Calculated properties

Calculations on RhSrF6 [No. 2] with DFT-HSE06 yield a calculated E_g of 2.28 eV.